DFT results

harmonic transition-state theory on RPBE//rev-vdW-DF2 gives BH3(ads) → BH2(ads) + H(ads) on Mo(110) at an O precoverage of 10.7 nm⁻² (cell cross-section 1.12 nm^2) (remark: the layer rearranges into a higher form than its reference, and a lower one may exist; the layer has a lower arrangement that the search missed) a log10 of the forward rate coefficient in s⁻¹ at 200 °C of 11.8, a log10 of the forward rate coefficient in s⁻¹ at 300 °C of 12.1 and a log10 of the forward rate coefficient in s⁻¹ at 400 °C of 12.2.
harmonic transition-state theory on rev-vdW-DF2 gives the reaction ZrF2* → ZrF* + F* on Al-terminated D023-ZrAl3(110) (remark: this method missed its lab check on barriers; the saddle has no imaginary mode on a rigid slab) a log10 of the forward rate coefficient in s⁻¹ at 200 °C of 3.3, a log10 of the forward rate coefficient in s⁻¹ at 300 °C of 5.0, a log10 of the forward rate coefficient in s⁻¹ at 400 °C of 6.2 and a base-10 logarithm of the per-site reverse rate constant in s⁻¹ at 300 °C and unit coverages of 6.2.
harmonic transition-state theory on rev-vdW-DF2 predicts that the elementary step Si2H6* → SiH3SiH2* + H* on the Co/Si-terminated CoSi(100) surface precovered by 1.3 iPr-amd nm⁻² (1.56 nm² cell, iPr-amd: N,N'-diisopropylacetamidinate) (remark: this method missed its lab check on clean surfaces' barriers; it may split as it lands) has a log10 of the forward rate coefficient in s⁻¹ at 200 °C of 8.5, a log10 of the forward rate coefficient in s⁻¹ at 300 °C of 9.3 and a log10 of the forward rate coefficient in s⁻¹ at 400 °C of 9.9.
harmonic transition-state theory on RPBE//rev-vdW-DF2 predicts that the reaction NiCp2* + O* → Ni(Cp)* + cyclo[CH(O)CHCHCHCH]* on Ni(111) (remark: the program warned about an electronic state; the path may rise further; a lower path, on which other bonds change too, may exist; only an estimate, as no saddle converged) has a log10 of the forward rate constant in s⁻¹ at 200 °C, per site at unit coverages of 9.1, a log10 of the forward rate constant in s⁻¹ at 300 °C, per site at unit coverages of 9.7, a log10 of the forward rate constant in s⁻¹ at 400 °C, per site at unit coverages of 10.1 and a base-10 logarithm of the per-site reverse rate constant in s⁻¹ at 300 °C and unit coverages of 7.2.